DFT results

## pyridine (C5H5N) on the clean (110) surface of copper, intact molecule, surface coverage 0.93 nm^-2
rev-vdW-DF2 results
shortest bond length between an N atom of the adsorbate and an Cu atom of the surface: 2.04 Å